First-principles data

Task: estimate the r²SCAN result for AgPdZn$_{14}$ [P4/mmm].
Answer: bandwidth of hyperbolic dispersion 0.00 eV and absorptive part ε$_{2}$ of the interband dielectric function averaged from 800 to 2500 nm 50

Q: What does r²SCAN give for CuAgIn [Pnma]?
A: The bandwidth of hyperbolic dispersion is 0.00 eV and the absorptive part ε$_{2}$ of the interband dielectric function averaged from 800 to 2500 nm is 36.

Q: What does r²SCAN give for Y3BC3 [P4/mmm]?
A: The bandwidth of hyperbolic dispersion is 0.00 eV and the absorptive part ε$_{2}$ of the interband dielectric function averaged from 800 to 2500 nm is 8.1.

Q: What does r²SCAN give for Ba2MgPt4Ga3 [P-4m2]?
A: The bandwidth of hyperbolic dispersion is 0.00 eV and the absorptive part ε$_{2}$ of the interband dielectric function averaged from 800 to 2500 nm is 36.

Task: estimate the r²SCAN result for Ag$_{3}$InZn$_{3}$ [P6$_{3}$/m].
Answer: bandwidth of hyperbolic dispersion 0.00 eV and absorptive part ε$_{2}$ of the interband dielectric function averaged from 800 to 2500 nm 41